{"compound": "gas-phase reaction CrO2(NEt2)2 → CrO2(NEt2) + NEt2", "method": "PBE0-D3(BJ)", "remark": "not checked against measurements", "bond strength as the dissociation enthalpy at T = 298 K [kJ mol⁻¹]": 216.4, "ΔrS(298 K, 1 bar) [J/(mol K)]": 214}
{"compound": "gas-phase reaction AlBr3(NHMe2) → AlBr3 + HNMe2", "method": "ωB97M-V//PBE0-D3(BJ)", "remark": "this method missed its lab check", "bond strength as the dissociation enthalpy at T = 298 K [kJ mol⁻¹]": 177.3, "Gibbs free energy change of the reaction at 298 K and 1 bar [kJ mol⁻¹]": 127, "Gibbs free energy change of the reaction at 500 K and 1 bar [kJ mol⁻¹]": 91, "Gibbs free energy change of the reaction at 700 K and 1 bar [kJ mol⁻¹]": 56}
{"compound": "the gas-phase reaction SnBr2 → SnBr + Br", "method": "PBE0-D3(BJ)", "remark": "spin-orbit coupling is treated only roughly", "bond strength as the dissociation enthalpy at T = 298 K [kJ mol⁻¹]": 323.6, "ΔrS(298 K, 1 bar) [J/(mol K)]": 113}
{"compound": "gas-phase reaction ReCp(CO)2(NMe3) → ReCp(CO)2 + NMe3", "method": "ωB97M-V//PBE0-D3(BJ)", "remark": "not checked against measurements", "bond strength as the dissociation enthalpy at T = 298 K [kJ mol⁻¹]": 176.3, "Gibbs free energy change of the reaction at 298 K and 1 bar [kJ mol⁻¹]": 121, "Gibbs free energy change of the reaction at 500 K and 1 bar [kJ mol⁻¹]": 82, "Gibbs free energy change of the reaction at 700 K and 1 bar [kJ mol⁻¹]": 44}